Computed values

Task: estimate the HSE06 ΔSCF on r2SCAN+rVV10 geometries result for a C atom (bonded to H, N and C, and to C of the surface) of intact adsorbed pyridine on bare diamond(100), with symmetric dimers (2×1) (at a coverage of 0.99/nm²).
Answer: core-level C 1s binding energy (from the vacuum level of the adsorbate-free surface, calibrated to one measured line) 291.00 eV and core-level C 1s binding-energy shift (relative to the substrate's own line) 0.00 eV